Q: What does HSE06 give for ZrO2:Si (12.5 cat%) in the monoclinic P21/c phase (stress-free, one quasi-random Zr28Si4O64 cell) (remark: not checked against measurements; the monoclinic phase is strongly distorted; a more distorted form of the stress-free monoclinic phase is lower)?
A: The calculated electronic band gap (counting any defect levels) is 5.49 eV.

Task: estimate the LDA result for beryllium-doped HfO2, antipolar orthorhombic phase (Pbca), 6.25% of cation sites doped, 3.12% of oxygen sites vacant as compensation (stress-free, one quasi-random Hf30Be2O62 cell) (remark: not checked against measurements).
Answer: calculated electronic band gap (counting any defect levels) 3.96 eV

Task: estimate the HSE06 on r²SCAN+rVV10 geometries result for wurtzite ZnO with Mg on 41.7% of the cation sites (stress-free, one quasi-random Zn28Mg20O48 cell, lowest unconstrained path found for polarization reversal in 48 formula units).
Answer: calculated electronic band gap (at the transition state) 3.59 eV

Task: estimate the HSE06 on r²SCAN+rVV10 geometries result for titanium-doped Hf0.5Zr0.5O2 in the polar Pca2_1 phase, Ti on 6.25% of cation sites ((111) film at -3% biaxial strain, one quasi-random Hf15Zr15Ti2O64 cell, uniform polarization reversal with oxygen crossing the cation planes, through Pbcm).
Answer: calculated electronic band gap (at the transition state) 4.80 eV

Task: estimate the HSE06 on r²SCAN+rVV10 geometries result for vacancy-compensated Al-doped Pca2₁ HfO2, Al on 6.25% of cation sites and vacancies on 1.56% of O sites ((001) film at -3% biaxial strain, one quasi-random Hf30Al2O63 cell) (remark: not checked against measurements).
Answer: calculated electronic band gap (counting any defect levels) 5.54 eV

Q: What does r²SCAN+rVV10 give for aluminum-doped HfO2, antipolar orthorhombic phase (Pbca), 6.25% of cation sites doped, 1.56% of oxygen sites vacant as compensation (stress-free, one quasi-random Hf30Al2O63 cell) (remark: not checked against measurements)?
A: The calculated electronic band gap (counting any defect levels) is 4.20 eV.

Q: What does DD-PBE0 on r²SCAN+rVV10 geometries give for rutile TiO2 ((111) film clamped to the lattice of RhO2, space group C2/m) (remark: not checked against measurements; its symmetry isn't settled)?
A: The calculated electronic band gap is 3.07 eV.

Q: What does HSE06 on r²SCAN+rVV10 geometries give for monoclinic P21/c Hf0.5Zr0.5O2 with 12.5% cation-site Y doping and 3.12% of O sites vacant for charge compensation (stress-free, one quasi-random Hf14Zr14Y4O62 cell) (remark: not checked against measurements)?
A: The calculated electronic band gap (counting any defect levels) is 5.16 eV.

Task: estimate the PBEsol result for polar orthorhombic (Pca2_1) ZrO2, Al on 12.5% of cation sites, Si on 6.25% of cation sites, compensating O vacancies on 3.12% of O sites (stress-free, one quasi-random Zr26Al4Si2O62 cell) (remark: not checked against measurements; the polar phase is strongly distorted).
Answer: calculated electronic band gap (counting any defect levels) 3.40 eV

Task: estimate the HSE06 on r²SCAN+rVV10 geometries result for the non-polar Pbcn phase of HfO2 with 3.12% of the cations replaced by Ti (stress-free, one quasi-random Hf31TiO64 cell) (remark: not checked against measurements).
Answer: calculated electronic band gap (counting any defect levels) 5.30 eV

Task: estimate the PBEsol result for tetragonal HfO2 (P42/nmc) (stress-free).
Answer: calculated electronic band gap 4.57 eV

Q: What does PBEsol give for monoclinic (P21/c) Hf0.5Zr0.5O2 with Al on 12.5% of the cation sites and compensating vacancies on 3.12% of the O sites (clamped to the polar phase's (001) plane at -2% biaxial strain, in its own lowest orientation, one quasi-random Hf14Zr14Al4O62 cell) (remark: not checked against measurements)?
A: The calculated electronic band gap (counting any defect levels) is 3.75 eV.